Computed values

We ran r2SCAN on the 121Sb Mössbauer spectrum of Ba2Pt6SbP in C2/m and found that its Sb Mössbauer isomer shift with respect to InSb is 3.03 mm/s, its Sb quadrupole interaction eQV_zz is 2.43 mm/s, its EFG tensor eigenvalue V_zz for Sb is -5.54 ×10²¹ V/m² and its EFG asymmetry parameter η at the Sb site is 0.66.
When the 121Sb Mössbauer effect in Hf3Zr7Ga3Sb3 in P-62m is calculated with r2SCAN, the Sb Mössbauer isomer shift with respect to InSb is 2.29 mm/s, the Sb quadrupole interaction eQV_zz is 4.47 mm/s, the EFG tensor eigenvalue V_zz for Sb is -10.2 ×10²¹ V/m² and the EFG asymmetry parameter η at the Sb site is 0.73.
When the 121Sb Mössbauer spectrum of Au3InSb2 in I4/mmm is calculated with r2SCAN, the Sb Mössbauer isomer shift with respect to InSb is -1.44 mm/s, the Sb quadrupole interaction eQV_zz is 4.28 mm/s, the EFG tensor eigenvalue V_zz for Sb is -9.77 ×10²¹ V/m² and the EFG asymmetry parameter η at the Sb site is 0.00.
When the 121Sb Mössbauer spectrum of FeSb(PO4)2 in P21/m is calculated with r²SCAN+rVV10, the Sb Mössbauer isomer shift with respect to InSb is -6.53 mm/s, the Sb quadrupole interaction eQV_zz is 14.60 mm/s, the EFG tensor eigenvalue V_zz for Sb is -33.3 ×10²¹ V/m² and the EFG asymmetry parameter η at the Sb site is 0.27.